DFT results

Compound; Case; Functional; Remark; Result
amorphous SiO2 with 4.1 OH per nm²; "reaction O-H* + GaCl3 → O-GaCl2* + HCl at a full inhibitor layer of (dimethylamino)trimethylsilane (bound by SiMe3(NMe2) + H* → SiC3H9* + C2H7N; 2.8 per nm²), 1.45 nm² cell, gas at 10 Pa"; transition-state theory on optB88-vdW//r²SCAN+rVV10; "not checked against measurements; includes a rearrangement of the surface; one patch of a glass that a learned potential made; the slab has a lower form; with estimated vibrations"; "Arrhenius activation energy of the reaction from the adsorbed state at 250 °C 0.90 eV; log10(k/s⁻¹) from the adsorbed state at 250 °C 4.4; log10 of the backward rate constant (s⁻¹) at 250 °C 11.1; lg of the reactive collision probability at the surface at 250 °C -6.4"
clean (110) facet of W; "HfCl4 adsorbed on a full inhibitor layer of FC6H4NH2 (bound by FC6H4NH2 → C6H5NF* + ½ H2; 2.7 per nm²), less one molecule per cell,, 1.48 nm² periodic slab, gas held at 10 Pa"; transition-state theory on r²SCAN+rVV10; "not checked against measurements; with estimated vibrations"; log₁₀ of the equilibrium fractional surface coverage of the undissociated molecule at 250 °C, reactions excluded 0.0
TiN(111), with a full layer of O in the places of the next N, and H on one O in three, carrying the product of O-H* + Ru(dmbd)(CO)3 → O-Ru(CO)3(dmbd·H)*; reaction Ru(CO)3(dmbd·H)* + H2 → RuH(CO)3(dmbd·H)* + H* (with that H on an atom that held the fragment), 0.93 nm² periodic slab, gas held at 10 Pa; transition-state theory on optB88-vdW//r²SCAN+rVV10; "not checked against measurements; includes a rearrangement of the surface; with estimated vibrations"; log10(k/s⁻¹) from the adsorbed state at 250 °C 12.3
clean (110) facet of Mo; "reaction MoO2Cl2 → MoOCl2* + O* at a full inhibitor layer of 1-octanethiol (bound by OctSH → C8H17S* + ½ H2; 5.9 per nm²), less one molecule per cell,, 1.54 nm² periodic slab, gas held at 10 Pa"; transition-state theory on r²SCAN+rVV10; "not checked against measurements; from a constrained structure, not a true saddle; the inhibitors move aside, over an unknown barrier; the reference layer relaxed to a lower form; the top may be a constrained point on the way into the layer; with estimated vibrations"; "log10 of the site-normalized net reaction rate in s⁻¹ at 250 °C, with competing channels neglected -0.8; log10 of the site-normalized net reaction rate in s⁻¹ at 400 °C, with competing channels neglected -0.7; log10 of the site-normalized net reaction rate in s⁻¹ at 550 °C, with competing channels neglected -0.6"
β-Si3N4(0001) with 6.0 OH and 6.0 NH per nm², carrying the product of O-H* + Mo(NMe2)4 → O-Mo(NMe2)3* + HNMe2; H2 adsorbed, 1.50 nm² periodic slab model; rev-vdW-DF2//r²SCAN+rVV10; "not checked against measurements; a bond of the adsorbed molecule is much longer than in the gas; the precursor's own reaction is doubtful; the slab has a lower form"; non-dissociative adsorption energy (negative if bound) 0.00 eV
clean (111) facet of Cu; "reaction C12H28NSi* + H2 → SiMe2(nOct)(NMe2) + H* at a full inhibitor layer of (dimethylamino)dimethyl(octyl)silane (bound by SiMe2(nOct)(NMe2) → SiC12H28N* + ½ H2; 1.3 per nm²), 1.48 nm² periodic slab model"; rev-vdW-DF2//r²SCAN+rVV10; r2SCAN+rVV10 missed its lab check on layers' densities and losses; "reaction energy from the separated reactants to the adsorbed products -0.85 eV; overall reaction energy, separated reactants to separated products 0.48 eV; energy required to desorb the gaseous product 1.33 eV"
amorphous HfO2 with 6.7 OH per nm²; "(cyclopentadienyl)tris(dimethylamido)hafnium adsorbed on a full inhibitor layer of trimethoxy(phenyl)silane (bound by SiPh(OMe)3 + H* → SiC8H11O2* + CH4O; 2.5 per nm²), less one molecule per cell,, 1.19 nm² cell, gas at 10 Pa"; transition-state theory on rev-vdW-DF2//r²SCAN+rVV10; "not checked against measurements; one patch of a glass that a learned potential made; the reference layer relaxed to a lower form; with estimated vibrations"; log₁₀ of the equilibrium fractional surface coverage of the undissociated molecule at 250 °C, reactions excluded -6.9
(0001)-oriented Ru with a (2×2) superstructure of hcp-bound O (one O per four surface Ru atoms); "reaction Ru(EtCp)2 → C14H17Ru* + H* (by C-H scission, on the surface's metal atoms; Ru(EtCp)2 = bis(ethylcyclopentadienyl)ruthenium) at a full inhibitor layer of butanethiol (bound by BuSH → C4H9S* + ½ H2; 5.7 per nm²), 1.76 nm² periodic slab model"; optB88-vdW//r²SCAN+rVV10; "not checked against measurements; from a constrained structure, not a true saddle"; "TS energy relative to separated reactants 5.44 eV; activation barrier from the adsorbed state 6.10 eV; inhibitor-induced shift in transition-state energy (inhibited minus uninhibited surface, each at its best site) 6.38 eV"
amorphous Al₂O₃ with 7.2 OH per 100 Å² of surface; "reaction [C8H17O3P]H* + MoCl5 → [C8H17O3P]MoCl4* + HCl at a full inhibitor layer of octylphosphonic acid (bound by OctPO3H2 → OctPO3H2*; 4.5 per nm²), less one molecule per cell,, 1.11 nm² periodic slab, gas held at 10 Pa"; transition-state theory on rev-vdW-DF2//r²SCAN+rVV10; "not checked against measurements; from a constrained structure, not a true saddle; one patch of a glass that a learned potential made; the products lie above the transition state; the reference layer relaxed to a lower form; the slab has a lower form; with estimated vibrations"; "Arrhenius activation energy of the reaction from the adsorbed state at 400 °C 0.28 eV; log10(k/s⁻¹) from the adsorbed state at 400 °C 8.2; lg of the reactive collision probability at the surface at 400 °C -2.6"
OH-terminated disordered RuO₂ layer on Ru(0001) at 3.8 OH/nm², modelling native ruthenium oxide; "reaction [C6H5N]H* + Ru(EtCp)2 → [C6H5N]Ru(EtCp)* + EtCpH (Ru(EtCp)2 = bis(ethylcyclopentadienyl)ruthenium) at a full inhibitor layer of aniline (bound by aniline + OH* → C6H6N* + H2O; 3.8 per nm²), less one molecule per cell,, 1.57 nm² periodic slab model"; r²SCAN+rVV10; one patch of a glass that a learned potential made; "H–C distance of the forming or breaking bond in the activated complex 1.39 Å; Ru–N distance of the forming or breaking bond in the activated complex 2.16 Å; N–H distance of the forming or breaking bond in the activated complex 1.50 Å; reacting ruthenium–carbon distance at the transition state, shortest of 5 2.28 Å; longest reacting Ru–C distance at the TS (of 5) 3.65 Å"